Calculated properties

TiRuFeAl (F-43m) was studied in PET-OMat-S (machine-learned potential), where its G$_{H}$ equals 87.01 GPa, its Young's modulus (Voigt–Reuss–Hill average) equals 224.9 GPa, its elastic stiffness coefficient c$_{11}$ equals 279.7 GPa, its elastic stiffness coefficient c$_{12}$ equals 131.3 GPa, its elastic stiffness coefficient c$_{44}$ equals 96.78 GPa and its Poisson's ratio from the Hill-averaged bulk and shear moduli equals 0.293.